Computed values

1. C<sub>14</sub>H<sub>14</sub>ClNO<sub>2</sub>S [P-1, no. 2]: r2SCAN+rVV10 shifted to the HSE06 gap RI (long-wavelength limit) 1.79, high-frequency dielectric constant 3.19, index of refraction n for 589 nm light 1.83, long-wavelength birefringence 0.289, Δn at 589 nm 0.325, Abbe coefficient 23
2. ZnPdY<sub>2</sub> [P4/mmm, no. 123]: r²SCAN unscreened plasma energy of the conduction electrons 4.47 eV, smallest eigenvalue of the unscreened plasma frequency tensor 4.20 eV, lowest bulk plasmon energy 11.98 eV, −Re(ε)/Im(ε) at a wavelength of 633 nm 0.61, opaque-surface solar absorptance α<sub>sol</sub> 41 %, luminous transmittance T<sub>lum</sub> for a 10 nm thin film 45 %
3. PbO<sub>2</sub>Br<sub>2</sub> [C2/m, no. 12]: r2SCAN+rVV10 shifted to the HSE06 gap direct-transition absorption onset at α = 1 × 10⁴ cm⁻¹ 3.94 eV, theoretical optical absorption onset relative to E<sub>g</sub> 0.37 eV, direct-transition absorption onset at α = 10 × 10⁴ cm⁻¹ 4.91 eV, optical absorption coefficient for vertical transitions at a wavelength of 589 nm 0.00 per μm, ideal solar conversion efficiency of a 0.5 micron thick PV cell without phonon-assisted absorption 0.0 %
4. In<sub>2</sub>AgBa<sub>4</sub> [I4/mmm, no. 139]: r²SCAN average Bader charge of Ba 1.06 e, average Bader charge of Ag -1.23 e, average Bader charge of In -1.51 e
5. Np<sub>2</sub>CsO<sub>7</sub> [Pm, no. 6]: r2SCAN+U Cs 5p electron count per atom (filled states) 5.9, centroid of the occupied Cs 5p PDOS (E<sub>VBM</sub> = 0) -6.01 eV, Np 6d electron count per atom (filled states) 1.6, centroid of the occupied Np 6d PDOS (E<sub>VBM</sub> = 0) -3.34 eV, Np 5f electron count per atom (filled states) 3.6, centroid of the occupied Np 5f PDOS (E<sub>VBM</sub> = 0) -1.84 eV
6. Mg3MnRh3 [R-3m]: r²SCAN maximum ρλ over the transport axes 16.2 ×10⁻¹⁶ Ω m²
7. Zr(Se2O5)(SeO4) [Cc]: r²SCAN 46 component of the elastic stiffness tensor in Voigt notation 8.5 GPa
8. manganese hexafluorotitanate [Fm-3m, no. 225]: r2SCAN+U spacing between the uppermost valence band and the next one of like spin 0.01 eV
9. Rh<sub>2</sub>Zr<sub>3</sub>Mg [P4mm, no. 99]: r²SCAN average Bader charge of Mg 1.47 e, average Bader charge of Zr 0.76 e, average Bader charge of Rh -1.88 e
10. K2NaGaAs2 [Ibam]: r2SCAN+rVV10 electron density-of-states effective mass 0.20 m_e, electron effective density of states (Nc) at room temperature 2.2e+18 per cm³, energy separation to the next conduction band 0.37 eV, effective mass of holes 1.5 m_e, m<sub>dh</sub>* 3.5 m_e, VB effective density of states at room temperature 1.7e+20 per cm³
11. AlTi<sub>2</sub> [P6<sub>3</sub>/mmc, no. 194]: r²SCAN E<sub>form</sub> -0.34 eV/atom
12. PdRhZr [Cmmm, no. 65]: r²SCAN average Bader charge of Zr 1.69 e, average Bader charge of Rh -1.08 e, average Bader charge of Pd -0.62 e